Computed values

Within DFT-PBEsol, Hg substituting for Al (site 1 of 3) in InGa4Al3As8 (Pm) (1 in 6) is found to have a calculated gap between the highest occupied and lowest unoccupied levels of 0.000 eV.
Within DFT (LDA), N substituting for S (site 2 of 3) in Pb2Cd6S3Se5 (Cm) (1 in 6) is found to have a calculated gap between the highest occupied and lowest unoccupied levels of 0.000 eV.